Computed values

Q: What does r²SCAN give for an extra Pt atom in OSG (SiCOH) in which one quarter of the bridges are CH$_2$ (charge state +2, ground-state site in each structural model, averaged over models) (remark: this method missed its lab check; the glass is a bond-switching model)?
A: The first-neighbour distance of the Pt atom is 1.96 angstrom.